| formula | symmetry | case | functional | remark | result |
|---|---|---|---|---|---|
| monoclinic C<sub>20</sub>H<sub>12</sub>F<sub>2</sub>N<sub>4</sub>O<sub>4</sub> | C2/c | (100) biaxial strain, ε = +1% | rVV10 | - | mean atomic volume 10.0 Å3/atom |
| trigonal Al1 Cu1 F6 | P-3 | - | B1WC | doubtful | net magnetization 0.08 Bohr magnetons per atom |